First-principles data

A (10-13)-oriented surface of Dy2NiAs2 [No. 194] (non-spin-polarized) was studied in r2SCAN meta-GGA, where its work function equals 3.95 eV. Within the Boltzmann equation for a metal (r²SCAN, scaled by Ziman's formula, with PBEsol's spin-orbit correction), ScZr2Sb [Cmcm] is found to have a phonon-limited resistivity at 77 K by Ziman's formula in r2SCAN, with any correction for spin-orbit coupling of 12.35 μΩ cm. Within r²SCAN+rVV10, AuCu3-type ThSn3 is found to have a bulk modulus of 78 GPa. 3R-molybdenum ditelluride (temperature: 900, bands: hse06, carriers: holes, doping: 19) was studied in phonons at Γ and the response to a field (r²SCAN+rVV10), where its static permittivity, as AMSET was given it equals 16.6 and its polar phonon's effective energy equals 32 meV. Within r²SCANh, of the electrons alone, at long wavelengths, lakargiite (calcium zirconate) is found to have a birefringence of 0.018 and a refractive index of 2.015. In experiments on it, the refractive index is 2.06 (orthorhombic perovskite, at 589 nm, greatest principal value). Ba3Pd6Pb5 [No. 71] was studied in DFT (PBEsol), where its magnetic moment equals 0.00 μB per atom. K2ThTe3 [No. 12] was studied in HSE06 hybrid DFT, where its formation energy equals -1.43 eV per atom. Tl2Cu2ZrTe4 [No. 21] was studied in HSE06 hybrid DFT, where its calculated least direct gap equals 1.59 eV. Within HSEsol, Ba4PdO6 [R-3c] is found to have a calculated band gap of 2.98 eV. AgZnGaTe3 [No. 8] was studied in HSE06+D3, where its formation energy equals -0.36 eV per atom. hexagonal La2O2S [P-3m1] was studied in r²SCAN+rVV10, where its lattice thermal conductivity along a at 300 K by the Boltzmann equation in r2SCAN equals 13.35 W/(m K), its lattice thermal conductivity along b at 300 K by the Boltzmann equation in r2SCAN equals 13.35 W/(m K), its lattice thermal conductivity along c at 300 K by the Boltzmann equation in r2SCAN equals 9.84 W/(m K), its free path beyond which half of the heat is carried at 300 K by the Boltzmann equation in r2SCAN equals 82.1 nm, its mean lattice thermal conductivity with one isotope of each element at 300 K by the Boltzmann equation in r2SCAN equals 12.20 W/(m K) and its share of the heat-carrying phonons' scattering that is by four-phonon collisions at 300 K by the Boltzmann equation in r2SCAN equals 3.6 %. When it is measured, the thermal conductivity is 0.05 W/(cm K) (hexagonal, single crystal). A (10-11)-oriented surface of Hf2MoAl3 [No. 166] was studied in r2SCAN meta-GGA, where its surface energy equals 2.04 J/m². Within HSE06 hybrid DFT, AgZnGaS3 [No. 8] is found to have a lattice thermal conductivity along a at 300 K by the Boltzmann equation in HSE06 of 3.59 W/(m K), a lattice thermal conductivity along b at 300 K by the Boltzmann equation in HSE06 of 4.69 W/(m K), a lattice thermal conductivity along c at 300 K by the Boltzmann equation in HSE06 of 3.66 W/(m K), a free path beyond which half of the heat is carried at 300 K by the Boltzmann equation in HSE06 of 199.5 nm, a mean lattice thermal conductivity with one isotope of each element at 300 K by the Boltzmann equation in HSE06 of 4.10 W/(m K) and a share of the heat-carrying phonons' scattering that is by four-phonon collisions at 300 K by the Boltzmann equation in HSE06 of 21.0 %. Zr3AlN [No. 63] was studied in r2SCAN meta-GGA, where its formation energy equals -1.09 eV per atom. Be2Sn2AsP3 [No. 5] was studied in r²SCAN+rVV10, where its shear modulus equals 53 GPa and its Young's modulus equals 130 GPa. In4SbS8 [No. 8] was studied in r²SCAN+rVV10, where its density equals 4.26 g/cm³, its energy above competing phases equals 117 meV/atom, its cohesive energy equals 3.47 eV/atom and its states at Fermi level equals 0.05 per eV per atom.